Simulation summary

Be-doped rock-salt MgO (8 Be replacing Mg in 16 formula units), one special quasirandom structure, stress-free
functional: r2SCAN+rVV10
remark: not checked against measurements; the rock-salt cell is probably only metastable; the rock-salt cell is far from its ideal form
formation energy from 0.5 MgO (rock salt) + 0.5 BeO (wurtzite): 374.8 meV per formula unit